DFT results

* tetragonal AuAc₂O₂ [I4/mmm, #139]: DFT-r2SCAN Au-5d N(E_F) per eV per Au atom 0.026, Ac-6d N(E_F) per eV per Ac atom 0.40, Ac-5f N(E_F) per eV per Ac atom 0.097, O-2p N(E_F) per eV per O atom 0.035
* Mg3Rh2Pt [Cmmm]: DFT-r2SCAN Rh-4d N(E_F) per eV per Rh atom 0.54, Pt-5d N(E_F) per eV per Pt atom 0.29
* BaLaCuSi3 [Fmmm]: DFT-r2SCAN Ba-5d N(E_F) per eV per Ba atom 0.89, La-5d N(E_F) per eV per La atom 0.93, La-4f N(E_F) per eV per La atom 0.093, Cu-3d N(E_F) per eV per Cu atom 0.084, Si-3p N(E_F) per eV per Si atom 0.24
* monoclinic Pd₆RhTa₂ [C2/m, #12]: DFT-r2SCAN Ta-5d N(E_F) per eV per Ta atom 0.69, Rh-4d N(E_F) per eV per Rh atom 0.47, Pd-4d N(E_F) per eV per Pd atom 0.28
* tetragonal Ir₅FeSc₂B₂ [P4/mbm, #127]: DFT-r2SCAN Sc-3d N(E_F) per eV per Sc atom 0.18, Fe-3d N(E_F) per eV per Fe atom 0.40, Ir-5d N(E_F) per eV per Ir atom 0.23, B-2p N(E_F) per eV per B atom 0.10
* cubic GaInMgCa [F4̄3m, #216]: DFT-r2SCAN Ca-3d N(E_F) per eV per Ca atom 0.18, In-5s N(E_F) per eV per In atom 0.038, In-5p N(E_F) per eV per In atom 0.28, Ga-4s N(E_F) per eV per Ga atom 0.069, Ga-4p N(E_F) per eV per Ga atom 0.22
* hexagonal Nb₄MnTe₈ [P6₃/mmc, #194]: r2SCAN+rVV10 Mn-3d N(E_F) per eV per Mn atom 0.15, Nb-4d N(E_F) per eV per Nb atom 0.55, Te-5s N(E_F) per eV per Te atom 0.009, Te-5p N(E_F) per eV per Te atom 0.13
* monoclinic In₂IrBa₆ [P2₁/c, #14]: DFT-r2SCAN Ba-5d N(E_F) per eV per Ba atom 0.28, Ir-5d N(E_F) per eV per Ir atom 0.064, In-5s N(E_F) per eV per In atom 0.013, In-5p N(E_F) per eV per In atom 0.69
* tetragonal MgScLa₂O [P4/mmm, #123]: DFT-r2SCAN La-5d N(E_F) per eV per La atom 1.40, La-4f N(E_F) per eV per La atom 0.16, Sc-3d N(E_F) per eV per Sc atom 1.26, O-2p N(E_F) per eV per O atom 0.019
* monoclinic TiY₅N₆ [C2/m, #12]: DFT-r2SCAN Y-4d N(E_F) per eV per Y atom 0.18, Ti-3d N(E_F) per eV per Ti atom 0.58, N-2p N(E_F) per eV per N atom 0.051
* ZrCo3B2 [P6/mmm]: DFT-r2SCAN Zr-4d N(E_F) per eV per Zr atom 0.75, Co-3d N(E_F) per eV per Co atom 0.57, B-2p N(E_F) per eV per B atom 0.15
* orthorhombic Zn₅CuNi₆ [Immm, #71]: DFT-r2SCAN Ni-3d N(E_F) per eV per Ni atom 0.32, Cu-3d N(E_F) per eV per Cu atom 0.12, Zn-3d N(E_F) per eV per Zn atom 0.010
* orthorhombic Hg₂GeSe [Pmn2₁, #31]: r2SCAN+rVV10 Hg-5d N(E_F) per eV per Hg atom 0.007, Ge-4s N(E_F) per eV per Ge atom 0.029, Ge-4p N(E_F) per eV per Ge atom 0.057, Se-4p N(E_F) per eV per Se atom 0.069
* Ba2Pd3GaSn4 [P-4m2]: DFT-r2SCAN Ba-5d N(E_F) per eV per Ba atom 0.44, Pd-4d N(E_F) per eV per Pd atom 0.23, Ga-4s N(E_F) per eV per Ga atom 0.076, Ga-4p N(E_F) per eV per Ga atom 0.23, Sn-5s N(E_F) per eV per Sn atom 0.052, Sn-5p N(E_F) per eV per Sn atom 0.48
* monoclinic AuNaGeTe₃ [P2₁/m, #11]: r2SCAN+rVV10 Au-5d N(E_F) per eV per Au atom 0.14, Ge-4s N(E_F) per eV per Ge atom 0.035, Ge-4p N(E_F) per eV per Ge atom 0.024, Te-5s N(E_F) per eV per Te atom 0.015, Te-5p N(E_F) per eV per Te atom 0.25
* rhombohedral Mo₉Rb₂S₁₁ [R3̄c, #167]: DFT-r2SCAN Mo-4d N(E_F) per eV per Mo atom 0.75, S-3p N(E_F) per eV per S atom 0.27